DFT results

Formula; Symmetry; Case; Method; Result; experiment
CdO; F-43m; at 12 GPa; GGA-PBEsol; calculated VBM–CBM gap 0.00 eV; CdO (Fm-3m) at ambient pressure: optical gap = 2.1 eV (mostly optical gaps, may exceed electronic gap)
Mo2BC; Amm2; -; GGA-PBEsol; ΔEf 0.00 eV atom⁻¹; -